Calculated properties

## Ca₃BeN₂O [P4/mmm]
r2SCAN meta-GGA results
hole effective mass m_h* harmonically averaged over directions: 0.753 m₀

## LiRbK₂OI₂ [I4mm]
DFT-LDA results
remark: doubtful
hole effective mass m_h* harmonically averaged over directions: 1.386 m₀

## B₃AlP₂Sb₂ [P3m1]
r2SCAN meta-GGA results
remark: doubtful: the gap is so narrow that the bands may be inverted
hole effective mass m_h* harmonically averaged over directions: 0.303 m₀

## ordered CdSe₀.₂₅S₀.₅Te₀.₂₅ [Cm]
SOGGA results
remark: doubtful: the gap is so narrow that the bands may be inverted
hole effective mass m_h* harmonically averaged over directions: 0.148 m₀

## Cs2KAlH6 [Fm-3m]
r2SCAN meta-GGA results
remark: doubtful
hole effective mass m_h* harmonically averaged over directions: 7.209 m₀

## SrCaMgPSb [Cmc2₁]
r2SCAN meta-GGA results
hole effective mass m_h* harmonically averaged over directions: 0.492 m₀

## TlScCl₂F₄ [C2/m]
DFT (PBEsol) results
remark: doubtful
hole effective mass m_h* harmonically averaged over directions: 1.216 m₀

## Be2Si2P3Bi [C2]
r2SCAN meta-GGA results
hole effective mass m_h* harmonically averaged over directions: 0.316 m₀

## BaLaZnNbO₆ [P1]
DFT-LDA results
remark: doubtful
hole effective mass m_h* harmonically averaged over directions: 0.907 m₀

## Cs₂Na₂SIBr [I4mm]
r2SCAN meta-GGA results
remark: doubtful
hole effective mass m_h* harmonically averaged over directions: 3.004 m₀

## Mg₃HgZn₂S₂Se₄ [P1]
r2SCAN+D4 results
remark: doubtful
hole effective mass m_h* harmonically averaged over directions: 0.447 m₀

## Na₂LiAlI₄ [I4/mmm]
DFT (PBEsol) results
hole effective mass m_h* harmonically averaged over directions: 0.153 m₀
G_VRH: 9.62 GPa
VRH Young's modulus: 24.66 GPa
single-crystal elastic constant C11: 41.71 GPa
single-crystal elastic constant C12: 5.71 GPa

## PbCd3Te4 [Cm]
DFT-LDA results
hole effective mass m_h* harmonically averaged over directions: 0.454 m₀

## Pb₃SrTa₂O₉ [P6₃/m]
r2SCAN+rVV10 results
hole effective mass m_h* harmonically averaged over directions: 1.018 m₀

## SrLaPS [R3m]
r2SCAN meta-GGA results
hole effective mass m_h* harmonically averaged over directions: 0.738 m₀

## ordered Cd₀.₂₅Zn₀.₇₅Se₀.₇₅Te₀.₂₅ [R3m]
DFT-LDA results
hole effective mass m_h* harmonically averaged over directions: 0.197 m₀
G_VRH: 24.88 GPa
VRH Young's modulus: 65.88 GPa
single-crystal elastic constant C11: 102.8 GPa
single-crystal elastic constant C12: 46.11 GPa

## ordered Sc₀.₈Ga₀.₂N [C2/m]
r2SCAN meta-GGA results
hole effective mass m_h* harmonically averaged over directions: 0.463 m₀

## ordered AlAs₀.₈Sb₀.₂ [I4̄m2]
PBEsol+D3(BJ) results
remark: doubtful
hole effective mass m_h* harmonically averaged over directions: 0.239 m₀

## BeGa₂SiN₄ [I4̄2m]
LMBJ results
hole effective mass m_h* harmonically averaged over directions: 0.653 m₀

## MgGaAlSeSTe₂ [P1]
DFT-LDA results
hole effective mass m_h* harmonically averaged over directions: 0.819 m₀

## NaLi₅Cl₃Br₃ [P1]
WC results
remark: doubtful
hole effective mass m_h* harmonically averaged over directions: 1.786 m₀

## ordered Mg₀.₂Zn₀.₈O [R3m]
r2SCAN meta-GGA results
hole effective mass m_h* harmonically averaged over directions: 0.715 m₀

## InGaAlAs₃ [Cm]
DFT-LDA results
hole effective mass m_h* harmonically averaged over directions: 0.097 m₀

## KCaI₂Br [Cmcm]
optB88-vdW results
hole effective mass m_h* harmonically averaged over directions: 1.051 m₀